First-principles data

Task: estimate the r2SCAN+rVV10 result for brownmillerite Sr2In2O5 (Ima2).
Answer: density 5.80 g/cm3, decomposition energy (negative if stable) 61 meV atom⁻¹ and cohesive energy per atom 5.02 eV per atom

Q: What does r²SCAN give for Sb₃AsTe₆ (#11)?
A: The density is 5.67 g/cm3, the decomposition energy (negative if stable) is 31 meV atom⁻¹ and the cohesive energy per atom is 2.48 eV per atom.

Q: What does r²SCAN give for Cu₂₄MnSn₃W₄S₃₂ (#121)?
A: The density is 5.16 g/cm3, the decomposition energy (negative if stable) is 50 meV atom⁻¹ and the cohesive energy per atom is 4.08 eV per atom.

Task: estimate the r²SCAN result for intermetallic La₃Pd₄Zn₄ (#71).
Answer: density 8.13 g/cm3, decomposition energy (negative if stable) -10 meV atom⁻¹, cohesive energy per atom 3.82 eV per atom and DOS at EF 0.49 per eV per atom

Task: estimate the r2SCAN+rVV10 result for barium zinc phosphide (Ba₂Zn₂P₃) (#12).
Answer: density 4.87 g/cm3, decomposition energy (negative if stable) 29 meV atom⁻¹ and cohesive energy per atom 3.58 eV per atom

Task: estimate the r²SCAN result for bismuth scandium ruthenium oxide (Bi₁₅Sc₁₆RuO₄₈) (#146).
Answer: density 7.21 g/cm3, decomposition energy (negative if stable) 63 meV atom⁻¹ and cohesive energy per atom 5.52 eV per atom

Task: estimate the r²SCAN result for copper indium vanadium oxide (CuIn₁₂V₃O₂₈) (#44).
Answer: density 6.51 g/cm3, decomposition energy (negative if stable) 102 meV atom⁻¹ and cohesive energy per atom 4.68 eV per atom

Task: estimate the r²SCAN result for iron iridium oxide (FeIrO₄) (#109).
Answer: density 8.38 g/cm3, decomposition energy (negative if stable) 13 meV atom⁻¹ and cohesive energy per atom 5.04 eV per atom

Q: What does r²SCAN give for Ag₂CdSiTe₄ (#121)?
A: The density is 5.71 g/cm3, the decomposition energy (negative if stable) is 4 meV atom⁻¹ and the cohesive energy per atom is 2.79 eV per atom.

Task: estimate the r2SCAN+rVV10 result for erbium aluminum fluoride (ErAlF₆) (#225).
Answer: density 4.20 g/cm3 and decomposition energy (negative if stable) 76 meV atom⁻¹

Q: What does r²SCAN give for spinel ZnGa2O4 (Fd-3m)?
A: The density is 6.15 g/cm3 and the cohesive energy per atom is 4.62 eV per atom.
As measured, ZnGa2O4 (Fd-3m) has a density of 6.1544 g/cm³.

Q: What does r2SCAN+rVV10 give for cubic antiperovskite Mn₃InN?
A: The density is 7.21 g/cm3, the decomposition energy (negative if stable) is -28 meV atom⁻¹, the cohesive energy per atom is 3.94 eV per atom and the DOS at EF is 0.54 per eV per atom.

Task: estimate the PBEsol result for titanium gallium carbide (Ti₈GaC₄) (#87).
Answer: density 4.91 g/cm3, decomposition energy (negative if stable) 43 meV atom⁻¹ and DOS at EF 0.64 per eV per atom

Task: estimate the r²SCAN result for intermetallic ThCo₂Ni₃ (#191).
Answer: density 10.59 g/cm3, decomposition energy (negative if stable) 83 meV atom⁻¹, cohesive energy per atom 5.06 eV per atom and DOS at EF 0.78 per eV per atom

Task: estimate the r²SCAN result for β-ZrSi (no spin).
Answer: density 5.62 g/cm3, cohesive energy per atom 6.16 eV per atom and DOS at EF 0.244 per eV per atom
Measurements on ZrSi (phase not stated) find a density of 5.56 g/cm³ (X-ray).

Task: estimate the r²SCAN result for tungsten iron boride (W₂FeB₂) (#127).
Answer: density 14.06 g/cm3, decomposition energy (negative if stable) -26 meV atom⁻¹, cohesive energy per atom 6.97 eV per atom and DOS at EF 0.35 per eV per atom

Task: estimate the r2SCAN+rVV10 result for SnRu₁₅C₆₄O₆₄ (#12).
Answer: density 2.58 g/cm3, decomposition energy (negative if stable) 278 meV atom⁻¹ and cohesive energy per atom 6.07 eV per atom

Task: estimate the r²SCAN result for cubic Laves phase TmPt₂.
Answer: density 17.02 g/cm3, decomposition energy (negative if stable) 71 meV atom⁻¹ and DOS at EF 0.56 per eV per atom

Q: What does r²SCAN give for tantalum niobium carbide (TaNb₂C₂) (#166)?
A: The density is 10.07 g/cm3, the decomposition energy (negative if stable) is 31 meV atom⁻¹, the cohesive energy per atom is 7.86 eV per atom and the DOS at EF is 0.32 per eV per atom.

Q: What does r2SCAN+rVV10 give for In₄As₃Se (#121)?
A: The density is 5.37 g/cm3, the decomposition energy (negative if stable) is 104 meV atom⁻¹, the cohesive energy per atom is 3.14 eV per atom and the DOS at EF is 0.27 per eV per atom.

Task: estimate the r²SCAN result for barium niobium tungsten oxide (Ba₄Nb₂WO₁₂) (#166).
Answer: density 6.73 g/cm3, decomposition energy (negative if stable) 16 meV atom⁻¹ and cohesive energy per atom 6.41 eV per atom

Q: What does r²SCAN give for titanium germanide (TiGe₆₄) (#215)?
A: The density is 5.27 g/cm3, the decomposition energy (negative if stable) is 51 meV atom⁻¹, the cohesive energy per atom is 3.86 eV per atom and the DOS at EF is 0.10 per eV per atom.

Q: What does r2SCAN+rVV10 give for ordered CdTe₀.₈₇₅Se₀.₁₂₅ (#216)?
A: The density is 5.75 g/cm3, the decomposition energy (negative if stable) is 7 meV atom⁻¹ and the cohesive energy per atom is 2.46 eV per atom.

Task: estimate the r²SCAN result for ScRhZn (Cmcm).
Answer: density 7.14 g/cm3, decomposition energy (negative if stable) 53 meV atom⁻¹, cohesive energy per atom 4.40 eV per atom and DOS at EF 0.55 per eV per atom

Q: What does rev-vdW-DF2 give for InAsS₃ (#36)?
A: The density is 4.33 g/cm3 and the decomposition energy (negative if stable) is 10 meV atom⁻¹.

Q: What does r²SCAN give for silver zinc gallium selenide (AgZn₂GaSe₄) (#121)?
A: The density is 5.45 g/cm3, the decomposition energy (negative if stable) is 9 meV atom⁻¹ and the cohesive energy per atom is 3.03 eV per atom.

Task: estimate the r²SCAN result for Sr₁₁GeV₂₄O₇₂ (#6).
Answer: density 4.20 g/cm3, decomposition energy (negative if stable) 20 meV atom⁻¹ and cohesive energy per atom 5.92 eV per atom

Task: estimate the r²SCAN result for Ni4Cu3 (I4/mmm).
Answer: density 9.26 g/cm3, decomposition energy (negative if stable) 36 meV atom⁻¹, cohesive energy per atom 4.29 eV per atom and DOS at EF 0.68 per eV per atom

Q: What does r²SCAN give for scandium gallium molybdenum oxide (Sc₁₁Ga₂₀MoO₄₈) (#1)?
A: The density is 5.34 g/cm3 and the cohesive energy per atom is 5.66 eV per atom.

Task: estimate the HSEsol result for lead bismuth aluminum telluride (Pb₇BiAl₁₆Te₃₂) (#97).
Answer: density 5.94 g/cm3 and decomposition energy (negative if stable) 28 meV atom⁻¹

Q: What does r²SCAN give for K2CdSnTe4 (I-42m)?
A: The density is 4.84 g/cm3, the decomposition energy (negative if stable) is -20 meV atom⁻¹ and the cohesive energy per atom is 2.68 eV per atom.

Task: estimate the r²SCAN result for zirconium nickel phosphide (ZrNi₃P₂) (#12).
Answer: density 7.27 g/cm3, decomposition energy (negative if stable) 47 meV atom⁻¹, cohesive energy per atom 5.32 eV per atom and DOS at EF 0.48 per eV per atom